Calculated properties

| Crystal | System | Method | Remark | Result |
|---|---|---|---|---|
| 180° domain boundary on (112̄0) in wurtzite InN | the armchair inversion boundary | HSE06 on r2SCAN+rVV10 geometries | not checked against measurements; small changes of the gap are unreliable | calculated band gap (of a single domain, on the supercell's k-mesh) 0.72 eV; calculated band gap (with the walls, on the supercell's k-mesh) 0.76 eV; valence band edge relative to a single domain's 0.00 eV; conduction band edge relative to a single domain's 0.04 eV |
| t-phase HfO₂ (space group P42/nmc) with 6.25 cation% Si | clamped to the polar phase's (001) plane at +3% biaxial strain, in its own lowest orientation, one quasi-random Hf30Si2O64 cell | r²SCAN | not checked against measurements; the tetragonal cell is distorted, and is tetragonal only on average | calculated band gap (counting any defect levels) 4.84 eV |
| wurtzite Al0.67Sc0.33N with Si on 12.5% of the cation sites and compensating vacancies on 4.17% of the cation sites | stress-free, one quasi-random Al24Sc16Si6N48 cell, uniform polarization reversal through the layered hexagonal structure | HSE06 on r2SCAN+rVV10 geometries | - | calculated band gap (at the transition state) 2.98 eV |
| polar orthorhombic (Pca21) ZrO2 with Sr on 3.12% of the cation sites and compensating vacancies on 1.56% of the O sites | (111) film at +1% biaxial strain, one quasi-random Zr31SrO63 cell, uniform polarization reversal through the tetragonal structure | HSE06 on r2SCAN+rVV10 geometries | - | calculated band gap (at the transition state) 5.34 eV |
| titanium-doped Hf₀.₅Zr₀.₅O₂, monoclinic P21/c polymorph, 6.25% cation-site doping | clamped to the polar phase's (111) plane at 0% biaxial strain, in its own lowest orientation, one quasi-random Hf15Zr15Ti2O64 cell | HSE06 on r2SCAN+rVV10 geometries | not checked against measurements; the monoclinic phase is strongly distorted | calculated band gap (counting any defect levels) 5.00 eV |
| defective monoclinic ZrO₂ (P21/c) containing non-charge-compensated O vacancies, 3.12% of O sites | clamped to the polar phase's (001) plane at +2% biaxial strain, in its own lowest orientation, Zr32O62 cell | GGA-PBEsol | not checked against measurements | calculated band gap (counting any defect levels) 0.68 eV |
| NaCl-type AlN with 12.5% Ca and 12.5% Hf substitution on the cation sublattice | stress-free, one quasi-random Al36Ca6Hf6N48 cell | HSE06 on r2SCAN+rVV10 geometries | this method missed its lab check | calculated band gap (counting any defect levels) 2.79 eV |
| t-ZrO₂:Gd (P42/nmc) with 18.8% Gd on the cation sublattice and 4.69% charge-compensating V_O on the O sublattice | stress-free, one quasi-random Zr26Gd6O61 cell | GGA-PBEsol | not checked against measurements; nearer to cubic than to tetragonal; 4f levels left out | calculated band gap (counting any defect levels) 3.76 eV |
| Sm-doped monoclinic Hf₀.₅Zr₀.₅O₂ (P21/c) with Sm on 18.8% of cation sites and charge-compensating vacancies on 4.69% of O sites | stress-free, one quasi-random Hf13Zr13Sm6O61 cell | HSE | not checked against measurements; 4f levels left out | calculated band gap (counting any defect levels) 5.34 eV |
| AlN with 50% cation-site Sc doping in the layered-hexagonal (h-BN-type) phase, layers held planar | clamped to the wurtzite phase's (0001) plane at -3% biaxial strain, one quasi-random Al24Sc24N48 cell | HSE06 on r2SCAN+rVV10 geometries | this method missed its lab check | calculated band gap (counting any defect levels) 2.02 eV |
| Ge-doped rutile TiO₂ (6 Ge replacing Ti in 8 formula units) | one quasi-random cell, stress-free, space group Imm2 | LDA | not checked against measurements | calculated band gap 1.76 eV |
| rock salt Al0.75Sc0.25N with Hf on 6.25% of the cation sites and compensating vacancies on 2.08% of the cation sites | stress-free, one quasi-random Al32Sc12Hf3N48 cell | HSE06 on r2SCAN+rVV10 geometries | this method missed its lab check | calculated band gap (counting any defect levels) 2.29 eV |